{"compound": "AuCu3-type YIn3 (111)", "system": "5.3-Å-thick slab", "method": "LDA", "remark": "doubtful: it includes the strain energy of another functional's geometry", "surface energy [J/m2]": 0.94}
{"compound": "WIrO4", "space_group": "P-421m", "system": "(100) surface, 9.2 Å film", "method": "GGA-PBEsol", "surface energy [J/m2]": 1.31}
{"compound": "Nb (311)", "system": "5.0-Å-thick slab", "method": "GGA-PBEsol", "surface energy [J/m2]": 2.72, "experimental value": "Nb (Im-3m): mean surface energy = 2.1 J/m² (high temperature, near melting point)"}
{"compound": "Hg5SeTe4", "space_group": "Cm", "system": "(010) surface, 9.1 Å film", "method": "PBE+D3(BJ)", "remark": "doubtful: it includes the strain energy of another functional's geometry", "surface energy [J/m2]": 0.28}
{"compound": "ZrWTe8 (100)", "space_group": "#89", "system": "13.0-Å-thick slab", "method": "PET-OMat-S (machine-learned potential)", "surface energy [J/m2]": 0.06}
{"compound": "MnWSi2", "space_group": "Amm2", "system": "(010) surface, 4.5 Å film", "method": "GGA-PBEsol", "remark": "doubtful", "surface energy [J/m2]": 2.68}
{"compound": "WGeSi (010)", "space_group": "#63", "system": "16.1-Å-thick slab", "method": "LDA", "remark": "doubtful: it includes the strain energy of another functional's geometry", "surface energy [J/m2]": 2.28}
{"compound": "InBi (001)", "space_group": "#129", "system": "10.0-Å-thick slab", "method": "LDA", "remark": "doubtful: it includes the strain energy of another functional's geometry", "surface energy [J/m2]": 0.33}
{"compound": "HfCoNiSi2 (100)", "space_group": "#119", "system": "3.7-Å-thick slab", "method": "PBE+rVV10L", "remark": "doubtful: it includes the strain energy of another functional's geometry", "surface energy [J/m2]": 2.39}
{"compound": "Fe2Ni (10-10)", "space_group": "#164", "system": "16.8-Å-thick slab", "method": "PW91", "remark": "doubtful: it includes the strain energy of another functional's geometry", "surface energy [J/m2]": 2.37}
{"compound": "FeSe (11-20)", "space_group": "#194", "system": "3.7-Å-thick slab", "method": "MACE-MPA-0 (machine-learned potential)", "surface energy [J/m2]": 0.12}
{"compound": "TiWGe (10-10)", "space_group": "#189", "system": "18.2-Å-thick slab", "method": "GGA-PBE", "remark": "doubtful: it includes the strain energy of another functional's geometry", "surface energy [J/m2]": 2.07}